initially bare Si(100), with buckled dimers (p(2×2)), then modified (added Br: 13.5 per nm²), recoil ejection of Si2Br5 from the surface, kick along the outward normal to the group Si2Br5 as a whole, which has 1 Si-Si bond to the surface and whose Si lies 3.48 Å below the highest atom, 1.18 nm² cell at 0 K, one trajectory after a recoil of 1.925 eV by r²SCAN molecular dynamics (remark: may be off, as the trajectory didn't conserve energy well) → kinetic energy of Si$_2$Br$_5$ along the surface normal at t = 59.45 fs 1.42 eV, kinetic energy of Si$_2$Br$_5$ along the surface normal at t = 138.94 fs 0.57 eV, kinetic energy of Si$_2$Br$_5$ along the surface normal at t = 365.5 fs 0.04 eV, kinetic energy of Si$_2$Br$_5$ along the surface normal at t = 683.47 fs 0.07 eV, kinetic energy of Si$_2$Br$_5$ along the surface normal at t = 961.7 fs 0.08 eV, kinetic energy of Si$_2$Br$_5$ along the surface normal at t = 1231.97 fs 0.07 eV
amorphous In-Ga oxide (In:Ga = 1:2), Ga atom (bonded to 4 O; to 5 O without the defect; 3.50 Å from the defect) at an O vacancy (charge +2; the missing O was bonded to 2 In and 1 Ga; nearest metals In at 2.2 Å, In at 2.3 Å, Ga at 2.8 Å, Ga at 3.3 Å and Ga at 3.5 Å) by r2SCAN (remark: such values missed their lab check; a learned potential made the glass; includes a lasting rearrangement of the glass) → C_Q(⁷¹Ga) 23.1 MHz, EFG tensor asymmetry 0.88
wurtzite ZnO in P63mc, Cu on Zn's site, charge +1, 2 unpaired electrons, no free-carrier scattering, 1e20 defects/cm³ by HSE06 (partly with r²SCAN force constants) + T-matrix and Boltzmann transport (remark: the same calculation in r2SCAN missed its lab check on dopants that give free carriers; the defect's scattering is probably a little low; leaves out scattering by the defect's spin or reorientation; the change in the bonds probably reaches beyond the atoms calculated; from a small supercell, whose images affect the defect strongly; the longest shear waves are probably too slow) → mean phonon scattering rate at 0.5 THz due solely to defect-induced IFC changes 0.11 ns⁻¹, mean phonon scattering rate at 1 THz due solely to defect-induced IFC changes 1.7 ns⁻¹
aqueous-phase TS2 for Si-N bond dissociation of the silicon nitride cluster Si(NH$_2$)(OH)$_2$-NHSiH$_3$ by H$_3$PO$_4$ accompanied by H$_3$O⁺, 3 further explicit waters, etchant at 1 mol/L, its parts already together, associative path; at this point: H transfer by ωB97M-V/SMD//B3LYP-D4 → Wiberg index of the scissile Si–N bond to the leaving group 0.63, charge of the central Si in Knizia's intrinsic atomic orbital scheme 1.83 e, net atomic charge of the leaving N from IAO population analysis -1.08 e
Mo in Im-3m, isolated 2.9 nm thick (110) slab, thickness: 13 atomic layers, top-side adsorbate: ordered F at 7.1 atoms/nm², temperature: 300 K, transport direction: [001] by PBEsol on rescaled r²SCAN geometries (remark: not checked against measurements) → ballistic conductance per unit width at E − E$_F$ = -0.2 eV 39.4 G₀/nm, ballistic conductance per unit width at E − E$_F$ = -0.1 eV 40.1 G₀/nm, ballistic conductance per unit width at E − E$_F$ = +0.1 eV 41.6 G₀/nm, ballistic conductance per unit width at E − E$_F$ = +0.2 eV 44.1 G₀/nm
bare rutile TiO2(110), ordered monolayer of the thiol C12H23F3S (R-SH → RS* + H*, R = 12,12,12-trifluorododecyl, H* on a surface anion), 2.61 molecules per nm², 1 per cell by BEEF-vdW on rev-vdW-DF2 geometries (remark: this kind of calculation missed its lab check; sensitive to the slab's thickness; such changes were mostly too negative) → surface-dipole contribution to the work function change on coating (vacuum-level step, no band bending) -0.27 eV
GaN in F-43m, cleavage on the (110) plane, cut between atomic planes 1.59 Å apart, with Ga and N outermost on both sides by r2SCAN → tensile stress across the cleavage plane when rigidly opened by 1.05 Å 26.7 GPa, tensile stress across the cleavage plane when rigidly opened by 1.4 Å 17.2 GPa, tensile stress across the cleavage plane when rigidly opened by 1.9 Å 7.94 GPa, tensile stress across the cleavage plane when rigidly opened by 2.6 Å 2.89 GPa, tensile stress across the cleavage plane when rigidly opened by 3.6 Å 0.71 GPa
hafnon (HfSiO$_4$), complex of an oxygen-site vacancy and silicon on the hafnium site, charge +1, spin 1/2, about Cs symmetry, nucleus: O with 2 Si at 1.65 to 1.98 Å and 1 Hf at 2.25 Å, 3.98 Å from the atom with the most spin by PBEsol on HSE06 geometries (remark: this charge is never the stable one) → ¹⁷O isotropic hyperfine coupling constant -6.52 MHz, anisotropic part b of the ¹⁷O hyperfine interaction (A∥ = a$_{iso}$ + 2b) -1.03 MHz, ¹⁷O quadrupole coupling constant 4.83 MHz, Voronoi atomic spin population ρ 0.024 electrons
NbSi$_2$ in P6$_2$22, isolated 1.62 nm thick (10-10) slab, 23 atomic layers, symmetric Si termination, as-cut d$_{12}$ = 0.66 Å to the subsurface Si layer, T = 300 K, I ∥ [0001] by PBEsol + non-self-consistent spin-orbit coupling on rescaled r²SCAN geometries (remark: not checked against measurements) → ballistic conductance per unit width 5.82 G₀/nm, ballistic Landauer conductance per cross-sectional area G/A 0.280 ×10¹⁵ S/m², ballistic conductance per unit area relative to bulk 0.797, electrical conductivity normalized to the bulk value for the same constant relaxation time 0.307
a-In–Ga–Zn–O with cation ratio In:Ga:Zn = 1:2:1, Ga atom (bonded to 5 O; to 4 O without the defect; 3.84 Å from the defect) at an O vacancy (charge +2; the missing O was bonded to 1 In, 2 Ga and 1 Zn; nearest metals In at 2.2 Å, Ga at 2.3 Å, Ga at 2.3 Å, Zn at 2.4 Å and Ga at 3.2 Å) by LAK on r²SCAN geometries (remark: such values missed their lab check; a learned potential made the glass; includes a lasting rearrangement of the glass) → C_Q(⁷¹Ga) -7.3 MHz
a-In–Ga–Zn–O with cation ratio In:Ga:Zn = 2:3:1, O atom (bonded to 3 In; 3.25 Å from the defect) at an O vacancy (charge 0; the missing O was bonded to 2 In and 2 Ga; nearest metals In at 1.9 Å, Ga at 1.9 Å, Ga at 2.4 Å, In at 2.4 Å and In at 3.6 Å) by r2SCAN (remark: not checked against measurements; a learned potential made the glass; with the core hole its sign may differ) → initial-state O 1s core-level shift (CLS) from the mean O binding energy in the defect-free film -0.55 eV, defect-induced initial-state shift in the O 1s binding energy of the same atom -0.15 eV
a-HfO$_2$/a-InGa$_3$Zn$_2$O$_8$ stack, Ga atom (bonded to 4 O at 1.84 to 1.90 Å; 2.0 Å from the defect's centre; 1.8 Å into the amorphous InGa3Zn2O8 from the interface) at C on O's site with added H (charge +7; 2.9 Å into the amorphous InGa3Zn2O8 from the interface) in a stack by r²SCAN ΔSCF on HSE06 geometries (remark: atoms' shifts narrowly missed their lab check; one small model of the interface; includes a wider rearrangement of the stack; an unsure alignment; atoms move off their sites) → ΔBE(Ga 2p) vs. the interior mean of defect-free amorphous InGa$_3$Zn$_2$O$_8$ 1.40 eV